Computed values

At the DFT-PBEsol level, the (010) surface of Sr3In4Ga2 (space group C2/m) (7.3 Å film) shows a workfunction of 3.55 eV.

At the HISS+SOC level, monoclinic MgGaAs(001) (space group C2) (7.5 Å film) (remark: doubtful: it includes the strain energy of another functional's geometry) shows a surface formation energy of 0.33 J m⁻².

At the PET-OMAD-S (machine-learned potential) level, hexagonal TaRuGe (space group P6̄m2) shows an elastic stiffness coefficient c44 of 56.73 GPa, an isotropic Poisson ratio (VRH) of 0.346, a polycrystalline P-wave velocity of 4.957 km/s, a transverse acoustic velocity vT in polycrystalline form of 2.403 km/s and a Debye temperature ΘD from the average sound velocity of 325.7 K.

According to DFT (r2SCAN), the (11-20) surface of TlNiGaF6 (space group P312) (10.4 Å film) has a net spin moment of 0.22 μB/atom.